DFT results

With DFT-HSE06, we obtain for F_N-Mg_Ga in wurtzite GaN (P63mc) (remark: shallow levels aren't counted) a q_max (most positive stable charge) of 1 e and a minimum stable charge of -1 e.